an O vacancy with added H near the interface of monoclinic HfO2(001) on amorphous SiO2, 0.2 Å into the monoclinic HfO2 from interface 1
functional: hybrid DFT (HSE06)
remark: one site in one model; the passivant doesn't stay bonded at the defect; the defect moves or rebonds away from this site; includes a wider rearrangement of the stack; its depth differs with its charge; this method missed its lab check
height of the +3/+1 charge-state transition level above the valence band maximum of monoclinic HfO2: 3.55 eV